First-principles data

HSE06 hybrid DFT predicts that a F–C defect pair (Fᵢ–Cᵢ) in diamond cubic Si (charge 0, spin 1/2, about Cs symmetry, nucleus: F with 1 Si at 1.66 Å, part of the defect, 2.7 Å from the atom with the most spin) (remark: sensitive to the k-mesh) has a net spin on the atom (in its Voronoi cell) of -0.001 electrons and a net p spin on the atom (in its PAW sphere) of -0.001 electrons.